Task: estimate the r2SCAN meta-GGA result for a Nb₄N₅/Ge(111) stack.
Answer: interfacial energy γ 1.69 J/m2